SrCeO₃ (space group #156) was studied in PW91, where its calculated min. direct gap equals 1.938 eV. Within MACE-MPA-0 (machine-learned potential), Li₆S₂HI (space group #5) is found to have a frequency of the lowest Γ-point optical mode (negative values denote imaginary frequencies) of 28.92 1/cm.